DFT results

Task: estimate the GGA-PBE result for Hf at the Zr position (site 1 of 2) in Zr2GeSiO8 (I-4) (sublattice concentration 1/8).
Answer: lattice constant a 4.845 Å, lattice constant c 10.63 Å, mean distance from the doped site to its 8 nearest neighbours 2.220 Å and change in volume per atom -0.087 %

Q: What does PBEsol+D3(BJ) give for a neutral Al interstitial in Al4PAs3 (Amm2) (periodic cell with 64 atoms)?
A: The computed widest gap near the Fermi level is 0.464 eV and the computed gap between filled and empty levels is 0.000 eV.

Task: estimate the GGA-PBEsol result for the (11-20) facet of magnesium cadmium zinc telluride (MgCd3ZnTe5) (R3m) (thickness t = 4.5 Å).
Answer: computed band gap 2.20 eV

Q: What does SevenNet-0 (machine-learned potential) give for scandium aluminum nitride (Sc3Al2N5) (C2/m)?
A: The bulk modulus is 248 GPa.

Q: What does WC give for the (1 0 0) facet of Co-Fe compound CoFe (Cmmm) (thickness t = 4.2 Å)?
A: The work function is 3.28 eV.

Q: What does optB88-vdW give for Ge2SiN4 (R3m)?
A: The computed widest gap near the Fermi level is 2.036 eV and the computed gap between filled and empty levels is 2.036 eV.

Q: What does WC give for the (010) surface of TiNbO4 (Cmmm) (6.8 Å film) (remark: doubtful: it includes the strain energy of another functional's geometry)?
A: The surface energy is 0.68 J/m².

Task: estimate the GGA-PBE result for the (10-10) WZ InP surface (thickness t = 10.9 Å).
Answer: ionization energy 5.16 eV
Experiment gives InP (F-43m) an ionisation energy of 5.7 eV (sum of gap and electron affinity).

Q: What does PET-OMat-S (machine-learned potential) give for a neutral Ga-on-La antisite defect in LaYAlGaO6 (R3) (supercell size: 40 atoms, reference: pure elements)?
A: The formation energy is 5.99 eV.

Q: What does GGA-PBEsol give for a neutral missing C atom in tantalum niobium carbide (TaNbC) (P3m1) (supercell size: 27 atoms, reference: pure elements)?
A: The formation energy is 3.02 eV.

Q: What does MACE-MPA-0 (machine-learned potential) give for the (1 1 0) facet of lead chloride (PbCl2) (Fm-3m) (thickness t = 4.9 Å)?
A: The surface energy is 0.09 J/m².

Task: estimate the GGA-PBE result for the (0 0 1) pyrite-type NiAs2 surface (thickness t = 8.7 Å).
Answer: density of states within about 0.2 eV of the Fermi level 0.411 states/eV per atom